DFT results

r2SCAN gives ScPdCuAu [F-43m] a nearest-neighbour Pd–Cu distance of 2.75 Å, a nearest-neighbour Sc–Au distance of 2.75 Å and a nearest-neighbour Sc–Pd distance of 2.75 Å.
r2SCAN predicts that K<sub>2</sub>CuMnS<sub>4</sub> [Fddd] has an EFG V<sub>zz</sub> (S) of -7.02 ×10²¹ V/m², an asymmetry parameter of the electric field gradient at S of 0.97, a size of the S NMR quadrupolar coupling C<sub>Q</sub> of 11.8 MHz and a position of the highest-frequency peak in the sulfur NQR spectrum of 6.74 MHz.
r2SCAN+U predicts that MnTiO<sub>3</sub> [Pnma] has a band gap pressure coefficient of -11.5 meV/GPa, a theoretical bandgap volume deformation potential α<sub>V</sub> of 2.35 eV, a theoretical rate of change of the minimum vertical gap with the natural logarithm of volume of 1.97 eV, a volume scaling exponent of the magnetic moment of 0.11 and a K of 205 GPa. In the lab, it shows a bulk modulus of 227 GPa (perovskite (GdFeO3 type), MnTiO3 III, 298 K, compressibility).
r2SCAN+rVV10 predicts that RhAu<sub>2</sub>Bi<sub>8</sub> [C2/m] has a ⟨V<sub>Bader</sub>⟩(Rh) of 19.8 Å3, a ⟨V<sub>Bader</sub>⟩(Au) of 25.5 Å3 and a ⟨V<sub>Bader</sub>⟩(Bi) of 30.6 Å3.
r2SCAN+rVV10 predicts that C<sub>14</sub>H<sub>18</sub>N<sub>2</sub>OS [P-1] has a theoretical bandgap of 3.4 eV.
HSE06 gives Ba2FeSnO6 [Fm-3m] a theoretical bandgap of 0.0 eV.
r2SCAN gives Y<sub>2</sub>Ru<sub>2</sub>Ge<sub>2</sub>C [C2/m] a ΔE<sub>f</sub> of -0.8 eV/atom.
r2SCAN+U gives KNaNpBr6 [P-31c] a magnetization M of 0.3 Bohr magnetons per atom.